Crystal & Space group & System & Functional & Result \\
\hline
Nb$_2$ZrTaW$_4$Si$_4$ & Amm2, #38 & - & MS-B86bl & density of electronic states g(E) within roughly 0.4 eV on either side of the Fermi level 0.683 states/eV per atom \\
Ruddlesden–Popper Sr$_3$V$_2$O$_7$ & - & 3 GPa & r2SCAN & density of electronic states g(E) within roughly 0.4 eV on either side of the Fermi level 0.329 states/eV per atom; electron spin polarization in an energy window around E$_F$ 90.34 %; largest local magnetic moment (spin contribution) 1.002 μB \\
HfSnS2Te2 & Imma & +2.4% biaxial strain in the (001) plane & SCAN & density of electronic states g(E) within roughly 0.4 eV on either side of the Fermi level 0.282 states/eV per atom \\
Sn2VMo2S10 & P-3m1 & - & TM & density of electronic states g(E) within roughly 0.4 eV on either side of the Fermi level 0.429 states/eV per atom; electron spin polarization in an energy window around E$_F$ 33.77 %; largest local magnetic moment (spin contribution) 1.234 μB \\